DFT results

1. Pb₅S₄Te (space group R-3m), +2% biaxial strain in the (11-20) plane, other dimensions held: GGA-PBEsol strain energy 8.442 meV atom⁻¹, half-trace of the in-plane stress tensor (compression negative) 2.381 GPa
2. GaB2 (space group P6/mmm): vdW-DF3-opt1 cell volume per atom 9.5 Å³ per atom
3. Tl₂KRbBr₂Cl₂ (space group P2/m): r²SCAN+SOC mixing energy relative to RbKTl₂Cl₄ and RbKTl₂Br₄ in the P2/m structure 11.19 meV atom⁻¹
4. B₂NAs (space group P-4m2), at 2.5 GPa: GW (G₀W₀@r²SCAN) calculated band gap 0.84 eV
5. InCd₂PN₄ (space group Pmn2₁): r²SCAN hole effective mass (harmonic mean over directions) 1.089 m_0, ω_max(Γ) of the simulation cell 903.1 cm^-1
6. Au-Ag-Sn compound Au₂AgSn₂ (space group P-3m1), on the lattice of Pd2AgSn2: GGA-PBEsol (remark: doubtful) near-Fermi-level density of states (DOS, window half-width ≈ 0.2 eV) 0.334 states/eV per atom
7. indium aluminum antimonide InAlSb₂ (space group P-4m2): GGA-PBEsol cell volume per atom 31.6 Å³ per atom
8. SnTi3CGe3 (space group P3m1): PBEsol+SOC calculated band gap 0.00 eV
9. Al₂Cu₂STe₃ (space group C2): DD-r²SCANH calculated band gap 2.19 eV
10. Ru-Cd-Al compound Ru₂CdAl₃ (space group Cmmm): LAK (remark: doubtful: it includes the strain energy of another functional's geometry) heat of formation -0.42 eV/atom
11. ZrScSi₂Sb₂ (space group P4mm): HSE06 incompressibility 99 GPa
12. strontium thorium lithium sulfide Sr₂ThLi₂S₅ (space group C2/m): DD-RSH-CAM calculated band gap 2.98 eV
13. AlGa₅P₂As₄ (space group R3), +2.4% uniaxial strain along [1-100]: GAM cell volume per atom 23.6 Å³ per atom
14. Cd-In compound CdIn₅ (space group P4/mmm): PET-OMAD-S (machine-learned potential) C11 54.04 GPa, C12 29.52 GPa, C13 40.12 GPa, C33 44.68 GPa, C44 10.44 GPa
15. barium scandium titanium oxide Ba₂ScTiO₆ (space group Fm-3m): r²SCAN ν_VRH 0.260, longitudinal wave velocity of the polycrystalline aggregate 6.896 km/s, polycrystalline shear wave velocity 3.926 km/s, Debye temperature derived from elastic moduli 543.2 K
16. YLaCN₂O₂ (space group P3m1): LDA heat of formation -2.39 eV/atom